DFT results

Task: estimate the optB88-vdW//r²SCAN+rVV10 result for the reaction O-H* + MoO2(acac)2 → O-MoO(OH)(acac)2* (MoO2(acac)2 = bis(acetylacetonato)dioxomolybdenum) on a-TiO₂ with an OH site density of 4.1 sites/nm² (1.46 nm² cell) (remark: r2SCAN+rVV10 missed its lab check on barriers; a higher saddle may lie on the way; a lower path may exist; one patch of a glass that a learned potential made).
Answer: apparent barrier (transition state vs. separated reactants) -0.71 eV

Q: What does ωB97M-V//r²SCAN+rVV10 give for the reaction O-[C4H12NSi]* + Hf(OtBu)4 → O-Hf(OtBu)3* + [C4H12NSi]OtBu (Hf(OtBu)4 = tetrakis(tert-butoxo)hafnium) at a full inhibitor layer of bis(dimethylamino)dimethylsilane (bound by SiMe2(NMe2)2 + H* → SiC4H12N* + C2H7N; 2.1 per nm²) on a-SiO₂ with an OH site density of 4.1 sites/nm² (1.45 nm² cell) (remark: not checked against measurements; one patch of a glass that a learned potential made; the slab has a lower form)?
A: The apparent barrier (transition state vs. separated reactants) is 1.57 eV, the reaction energy to the adsorbed products, relative to the separated reactants is 0.75 eV and the reaction energy to the fully separated products, referenced to the separated reactants is 0.10 eV.

Task: estimate the r²SCAN on r²SCAN+rVV10 geometries result for the reaction Si-N + H2 → Si-H + H-N of one molecule with one Si-N bond in Si₄₄N₆₂H₂₆ supercell representing amorphous SiN:H with 20 at% H (at one 1.8 Å bond picked as typical, with the attacked Si bonded to 4 N, and the leaving N to 3 Si at angles of 113° and 140° to the bond) (remark: barely checked against measurements; the glass is a bond-switching model; probably about 0.2 eV too low, to judge by coupled cluster on molecules).
Answer: TS energy (relative to the isolated molecule and bare glass) 2.57 eV and activation energy relative to the molecule's lowest-energy state next to the bond 2.39 eV

Task: estimate the r²SCAN+rVV10 result for the reaction Ru(dmbd)(CO)3 → Ru(dmbd)(CO)2* + CO* (Ru(dmbd)(CO)3 = tricarbonyl(2,3-dimethylbutadiene)ruthenium) at a full inhibitor layer of (dimethylamino)trimethylsilane (bound by SiMe3(NMe2) → SiC5H14N* + ½ H2; 1.9 per nm²), less one molecule per cell, on bare Ru(0001) (1.57 nm² cell) (remark: not checked against measurements; from a constrained structure, not a true saddle).
Answer: apparent barrier (transition state vs. separated reactants) -4.08 eV and energy barrier with respect to the adsorbed state 0.13 eV

Task: estimate the optB88-vdW//r²SCAN+rVV10 result for the reaction O-H* + RuO4 → O-RuO3(OH)* on amorphous HfO2 with 6.7 OH per nm² (1.19 nm² cell) (remark: r2SCAN+rVV10 missed its lab check on barriers; one patch of a glass that a learned potential made).
Answer: apparent barrier (transition state vs. separated reactants) 0.56 eV

Q: What does r²SCAN+rVV10 give for the reaction Ru(EtCp)2 → C14H17Ru* + H* (by C-H scission, on the surface's metal atoms; Ru(EtCp)2 = bis(ethylcyclopentadienyl)ruthenium) at a full inhibitor layer of bis(dimethylamino)dimethylsilane (bound by SiMe2(NMe2)2 → SiC4H12N* + C2H6N*; 1.1 per nm²), less one molecule per cell, on bare TiN(100) (1.78 nm² cell) (remark: not checked against measurements; from a constrained structure, not a true saddle)?
A: The apparent barrier (transition state vs. separated reactants) is 0.21 eV, the energy barrier with respect to the adsorbed state is 1.35 eV and the shift of the transition-state energy by the inhibitor, inhibited less uninhibited surface, each at its best site is -0.11 eV.

Task: estimate the rev-vdW-DF2//r²SCAN+rVV10 result for the reaction [S]* + HfCp2Me2 → Me* + [S]Hf(C5H5)2Me* (HfCp2Me2 = bis(cyclopentadienyl)dimethylhafnium) at a full inhibitor layer of butanethiol (bound by BuSH → C4H9* + S* + ½ H2; 2.7 per nm²) on bare W(110) surface (1.48 nm² cell) (remark: not checked against measurements; from a constrained structure, not a true saddle).
Answer: apparent barrier (transition state vs. separated reactants) 0.91 eV and energy barrier with respect to the adsorbed state 1.60 eV

Task: estimate the rev-vdW-DF2//r²SCAN+rVV10 result for the reaction O-[C3H9Si]* + Mo(NMe2)4 → O-Mo(NMe2)3* + [C3H9Si]NMe2 (Mo(NMe2)4 = tetrakis(dimethylamido)molybdenum) at a full inhibitor layer of (dimethylamino)trimethylsilane (bound by SiMe3(NMe2) + H* → SiC3H9* + C2H7N; 2.7 per nm²), less one molecule per cell, on amorphous Al2O3 with 7.2 OH per nm² (1.11 nm² cell) (remark: not checked against measurements; an unconfirmed saddle; one patch of a glass that a learned potential made; the slab has a lower form).
Answer: apparent barrier (transition state vs. separated reactants) 1.32 eV and energy barrier with respect to the adsorbed state 2.09 eV

Task: estimate the optB88-vdW//r²SCAN+rVV10 result for the reaction [C4H12NSi]H* + MoO2Cl2 → [C4H12NSi]MoO2Cl* + HCl at a full inhibitor layer of bis(dimethylamino)dimethylsilane (bound by SiMe2(NMe2)2 + 2 H* → SiC4H13N* + C2H7N; 2.0 per nm²) on amorphous WO₃, OH coverage 4.1 nm⁻² (native WOx model) (1.46 nm² cell) (remark: not checked against measurements; from a constrained structure, not a true saddle; one patch of a glass that a learned potential made; other bonds change too; the reference layer relaxed to a lower form).
Answer: apparent barrier (transition state vs. separated reactants) -0.01 eV and energy barrier with respect to the adsorbed state 0.92 eV

Q: What does rev-vdW-DF2//r²SCAN+rVV10 give for the reaction N-H* + Hf(NMe2)4 → N-Hf(NMe2)3* + HNMe2 (Hf(NMe2)4 = tetrakis(dimethylamido)hafnium) at a full inhibitor layer of butanoic acid (bound by nPrCOOH + NH2* → C4H7O2* + NH3; 4.3 per nm²), less one molecule per cell, on a-Si₃N₄ with an areal density of 4.3 per nm² for NH₂ and 4.3 per nm² for NH (1.16 nm² cell) (remark: not checked against measurements; an unconfirmed saddle; its edge-sharing tetrahedra may be unusually reactive; one patch of a glass that a learned potential made; the slab has a lower form)?
A: The apparent barrier (transition state vs. separated reactants) is 1.55 eV, the energy barrier with respect to the adsorbed state is 2.21 eV and the shift of the transition-state energy by the inhibitor, inhibited less uninhibited surface, each at its best site is 2.18 eV.

Q: What does RPBE//r²SCAN+rVV10 give for the reaction HfCp2Me2 → Hf(C5H5)Me2* + C5H5* (HfCp2Me2 = bis(cyclopentadienyl)dimethylhafnium) on bare Pt(111) surface (1.07 nm² cell) (remark: r2SCAN+rVV10 missed its lab check on barriers; a higher saddle may lie on the way; its electronic state is in doubt)?
A: The apparent barrier (transition state vs. separated reactants) is 1.13 eV.

Task: estimate the r²SCAN on r²SCAN+rVV10 geometries result for the reaction Si-O + H2O → Si-OH + H-O of one molecule with one Si-O bond in MgSiO₃ (amorphous) (at one 1.71 Å bond picked for a low product, with the attacked Si bonded to 4 O, and the leaving O to 2 Si and 1 Mg at angles of 112° and 112° to the bond) (remark: barely checked against measurements; a learned potential made the glass; other bonds change too; probably about 0.2 eV too low, to judge by coupled cluster on molecules; the search is unsure in glasses with a metal; counted from a lower form of the glass).
Answer: TS energy (relative to the isolated molecule and bare glass) 2.18 eV

Task: estimate the optB88-vdW//r²SCAN+rVV10 result for the reaction O-H* + Ru(EtCp)2 → O-Ru(EtCp)* + EtCpH (Ru(EtCp)2 = bis(ethylcyclopentadienyl)ruthenium) at a full inhibitor layer of (dimethylamino)trimethylsilane (bound by SiMe3(NMe2) + H* → SiC3H9* + C2H7N; 3.4 per nm²), less one molecule per cell, on a-InGaZnO₄ with an OH site density of 6.9 sites/nm² (1.16 nm² cell) (remark: not checked against measurements; one patch of a glass that a learned potential made; the slab has a lower form).
Answer: apparent barrier (transition state vs. separated reactants) 3.04 eV, energy barrier with respect to the adsorbed state 4.05 eV, shift of the transition-state energy by the inhibitor, inhibited less uninhibited surface, each at its best site 2.72 eV, reaction energy to the adsorbed products, relative to the separated reactants 1.70 eV and reaction energy to the fully separated products, referenced to the separated reactants 2.07 eV

Q: What does HSE06-D3(BJ)//r²SCAN+rVV10 give for the reaction RuO4 → RuO3* + O* on Cu₂O(100) with a bridging OH density of 5.6 nm⁻², as a model of the native oxide on Cu (1.43 nm² cell) (remark: r2SCAN+rVV10 missed its lab check on barriers; a lower path may exist; a spin crossing wasn't calculated; a structure isn't fully relaxed; its electronic state is in doubt)?
A: The apparent barrier (transition state vs. separated reactants) is -0.64 eV.

Q: What does r²SCAN+rVV10 give for the reaction Ru(tmm)(CO)3 → C7H5O3Ru* + H* (by C-H scission; Ru(tmm)(CO)3 = tricarbonyl(trimethylenemethane)ruthenium) at a full inhibitor layer of butylphosphonic acid (bound by BuPO3H2 → PC4H10O3* + ½ H2; 5.9 per nm²), less one molecule per cell, on bare Mo(110) surface (1.54 nm² cell) (remark: not checked against measurements; from a constrained structure, not a true saddle; the inhibitors move aside, over an unknown barrier; the reference layer relaxed to a lower form)?
A: The apparent barrier (transition state vs. separated reactants) is 5.30 eV, the energy barrier with respect to the adsorbed state is 5.70 eV and the shift of the transition-state energy by the inhibitor, inhibited less uninhibited surface, each at its best site is 10.49 eV.

Q: What does optB88-vdW//r²SCAN+rVV10 give for the reaction Ru(tmm)(CO)3 → Ru(tmm)(CO)2* + CO (Ru(tmm)(CO)3 = tricarbonyl(trimethylenemethane)ruthenium) at a full inhibitor layer of ethanol (bound by EtOH + OH* → C2H5O* + H2O; 4.7 per nm²), less one molecule per cell, on a-Ta₂O₅ with an OH site density of 4.7 sites/nm² (1.27 nm² cell) (remark: not checked against measurements; a higher saddle may lie on the way; from a constrained structure, not a true saddle; one patch of a glass that a learned potential made; the constraint may raise the top; the slab has a lower form)?
A: The apparent barrier (transition state vs. separated reactants) is 2.63 eV, the energy barrier with respect to the adsorbed state is 3.43 eV and the shift of the transition-state energy by the inhibitor, inhibited less uninhibited surface, each at its best site is 2.09 eV.